Calculated properties

Mn(EtCp)2 adsorbed on hydroxylated α-Al2O3(0001), with 15.3 bridging OH per nm², undissociated, 0.73 molecules/nm² | r²SCAN+rVV10 | deformation energy of the substrate: 0.01 eV | adsorbate preparation energy: 0.04 eV | adsorbate-surface interaction energy relative to the deformed fragments: -1.07 eV | adsorption energy contribution from nonlocal vdW correlation: -0.65 eV